formula & space group & system & theory & remark & result \\
\hline
Pb2ZrTiO6 & Amm2 & +2.25% biaxial strain in the (001) plane & SevenNet-0 (machine-learned potential) & - & energy relative to the unstrained cell 5.112 meV/atom; mean in-plane stress, positive in tension 2.743 GPa \\
MnTaB2 & No. 38 & +1.5% biaxial strain in the (010) plane & MACE-MPA-0 (machine-learned potential) & doubtful: it relaxed to a cell whose proportions differ from the given one's by over 8% & energy relative to the unstrained cell 5.991 meV/atom; mean in-plane stress, positive in tension 6.470 GPa \\
SiC4 & No. 160 & +2% biaxial strain in the (0001) plane & DFT (PBE) & - & energy relative to the unstrained cell 12.83 meV/atom; mean in-plane stress, positive in tension 13.25 GPa \\
Ga4PN3 & No. 215 & +2% biaxial strain in the (111) plane & DFT (PBEsol) & - & energy relative to the unstrained cell 10.11 meV/atom; mean in-plane stress, positive in tension 6.056 GPa \\
MoWNb2S6Se2 & - & two-dimensional crystal, +0.75% biaxial strain in its plane & PET-OMat-S (machine-learned potential) & - & energy relative to the unstrained cell 1.365 meV/atom; mean in-plane stress, positive in tension 0.912 N/m \\
Ti2ZrBa3O9 & No. 99 & +3% uniaxial strain along [100] & DFT (PBEsol) & - & energy relative to the unstrained cell 8.204 meV/atom; uniaxial stress, positive in tension 6.664 GPa \\
AlN & - & -2.4% biaxial strain in the (0001) plane, other dimensions held & AM05 & - & energy relative to the unstrained cell 20.31 meV/atom; mean in-plane stress, positive in tension -13.59 GPa \\
W3V2C2N3 & No. 6 & +3% biaxial strain in the (001) plane, other dimensions held & DFT (LDA) & doubtful & energy relative to the unstrained cell 50.36 meV/atom \\
La2SO6 & No. 15 & +0.8% biaxial strain in the (010) plane & CHGNet 0.3.0 (machine-learned potential) & - & energy relative to the unstrained cell 0.657 meV/atom; mean in-plane stress, positive in tension 0.951 GPa \\
CoFe7 & No. 10 & -0.8% biaxial strain in the (100) plane & MEAM (force field) & - & energy relative to the unstrained cell 1.879 meV/atom; mean in-plane stress, positive in tension -3.274 GPa \\
LaScB2O6 & R-3 & +1.5% uniaxial strain along [11-20] & MACE-MPA-0 (machine-learned potential) & - & energy relative to the unstrained cell 1.228 meV/atom; uniaxial stress, positive in tension 2.241 GPa \\
AlGaIn2O6 & No. 187 & +1.2% biaxial strain in the (0001) plane & MACE-MPA-0 (machine-learned potential) & - & energy relative to the unstrained cell 2.928 meV/atom; mean in-plane stress, positive in tension 3.289 GPa \\
Hf2MoC3 & No. 186 & +1.5% uniaxial strain along [11-20] & PET-OMat-S (machine-learned potential) & - & energy relative to the unstrained cell 0.905 meV/atom; uniaxial stress, positive in tension 1.272 GPa \\
BaFeO3 & Pm-3m & +1.5% shear strain between [001] and [110] & MACE-MPA-0 (machine-learned potential) & - & energy relative to the unstrained cell 0.743 meV/atom; shear stress 1.215 GPa \\
Co9NbTaTi & No. 38 & -4.5% uniaxial strain along [001] & DFT (PBE) & - & energy relative to the unstrained cell 18.77 meV/atom; uniaxial stress, positive in tension -16.50 GPa \\
PdPtSi4 & No. 166 & +4.5% shear strain between [1-100] and [0001] & PET-MAD-S 1.6 (machine-learned potential) & - & energy relative to the unstrained cell 1.635 meV/atom; shear stress 0.822 GPa \\
L10 CuAu & - & -1% biaxial strain in the (001) plane & EAM (force field) & - & energy relative to the unstrained cell 1.200 meV/atom; mean in-plane stress, positive in tension -1.375 GPa \\
Rb2KInF6 & Fm-3m & +3.6% biaxial strain in the (001) plane, other dimensions held & SevenNet-l3i5 (machine-learned potential) & - & energy relative to the unstrained cell 10.94 meV/atom; mean in-plane stress, positive in tension 2.163 GPa \\
24R-ZnS & - & +1.5% biaxial strain in the (11-20) plane & PET-OMat-S (machine-learned potential) & - & energy relative to the unstrained cell 3.652 meV/atom; mean in-plane stress, positive in tension 1.933 GPa \\
Al3P2As & No. 156 & -2.4% biaxial strain in the (0001) plane & GFN1-xTB (tight binding) & - & energy relative to the unstrained cell 12.19 meV/atom; mean in-plane stress, positive in tension -3.951 GPa \\
GaIn2ScO6 & No. 146 & -3% biaxial strain in the (10-10) plane & DFT (PBEsol) & doubtful & energy relative to the unstrained cell 18.07 meV/atom \\
Zn3CdS2Te2 & No. 35 & +1% biaxial strain in the (010) plane & Stillinger-Weber (force field) & - & energy relative to the unstrained cell 1.977 meV/atom; mean in-plane stress, positive in tension 1.239 GPa \\
GaIn4PSb4 & No. 8 & +2% biaxial strain in the (010) plane & DFT (r2SCAN) & - & energy relative to the unstrained cell 7.257 meV/atom; mean in-plane stress, positive in tension 1.872 GPa \\
FePI & Pmn21 & -2% uniaxial strain along [010] & revPBE & - & energy relative to the unstrained cell 2.136 meV/atom; uniaxial stress, positive in tension -1.771 GPa \\